First-principles data

According to N12, Ag2Ga2TeSe3 (Fmm2) has a mixing energy relative to AgGaTe2 and AgGaSe2 in the P-4m2 structure of 8.212 meV/atom.